Simulation summary

Task: estimate the SevenNet-0 (machine-learned potential) result for a neutral interstitial O atom in Rh5GaS8 in No. 119 (28-atom supercell, elemental reference states).
Answer: energy of formation -1.03 eV

Task: estimate the PET-OMAD-S (machine-learned potential) result for Te incorporated on the Se sublattice in Sc4Sb3Se in No. 25 (1 out of 4).
Answer: ΔE_sub 0.61 eV

Q: What does HSE06 give for the (101) facet of FrAlGe in No. 129 (7.9 Å thick film)?
A: The E_vac − EF is 1.78 eV.

Q: What does HSE06 give for Bi incorporated on the Zr sublattice in Hf3ZrO8 in No. 121 (1 out of 5)?
A: The computed largest gap near EF is 3.497 eV, the computed energy of the lowest unoccupied state relative to the highest occupied state is 1.059 eV, the total spin magnetic moment of the cell is 1 μ_B and the largest single-site spin moment (m_max) is 0.208 μ_B.

Task: estimate the r2SCAN result for the (010) facet of Ir3B2 in No. 43 (12.0 Å thick film).
Answer: electronic DOS in a window of about ±0.2 eV centered on the Fermi energy 0.554 states/eV per atom

Q: What does rev-vdW-DF2 give for BiSbSe2Te in No. 160?
A: The electron effective mass is 0.12 mₑ.

Q: What does PBEsol give for Sc substituting for Mo in A15 Mo3Pt in Pm-3n (1 in 24)?
A: The electronic DOS in a window of about ±0.4 eV centered on the Fermi energy is 1.008 states/eV per atom.

Task: estimate the r2SCAN+SOC result for Ta3Ge2 in No. 127.
Answer: cell volume per atom 16.5 Å^3/atom

Task: estimate the LDA result for TiSnSSe3 in No. 8 (remark: doubtful).
Answer: electronic DOS in a window of about ±0.4 eV centered on the Fermi energy 0.345 states/eV per atom

Task: estimate the r2SCAN result for a (11-20) film of FrLuS2 (thickness t ≈ 8 Å (ordered-cell indices)).
Answer: conduction band minimum below the vacuum level 1.56 eV

Task: estimate the r2SCAN result for CuIn2AsSe2 in No. 119.
Answer: unit-cell parameter a 4.208 Å and lattice constant c 17.55 Å

Q: What does GW (G₀W₀@r2SCAN) give for a neutral S-on-P antisite defect in CsVP2S7 in No. 5 (33-atom simulation cell) (remark: doubtful)?
A: The computed largest gap near EF is 0.873 eV and the computed energy of the lowest unoccupied state relative to the highest occupied state is 0.873 eV.

Q: What does r2SCAN give for the neutral Y vacancy in YGa3Al2 in No. 164 (36-atom supercell, elemental reference states) (remark: doubtful)?
A: The energy of formation is 3.71 eV.

Task: estimate the PBEsol result for Si substituting for Ga in GaAl3Sb4 in P3m1 (1 in 4).
Answer: ΔE_sub 1.20 eV

Q: What does PBEsol give for the (100) facet of SrRuPF in No. 129 (10.0 Å thick film)?
A: The E_vac − EF is 3.63 eV.

Q: What does HISS give for the (100) facet of GaB4As5 in No. 44 (3.5 Å thick film)?
A: The computed minimum direct energy gap is 2.515 eV.